DFT results

Formula & Theory & Theoretical minimum direct band gap [eV] \\
\hline
orthorhombic LaYO3 & DFT (r2SCAN) & 5.006 \\